{"formula": "NbTi₂ZrSi₈", "sg": "No. 6", "case": "+2% strain along the [100] axis, no transverse cell relaxation", "xc": "r2SCAN", "near-Fermi-level density of states (DOS, window half-width ≈ 0.4 eV) [states/eV per atom]": 0.339, "E_strain [meV atom⁻¹]": 4.730, "longitudinal stress in uniaxial tension (+) or compression (−) [GPa]": 5.046}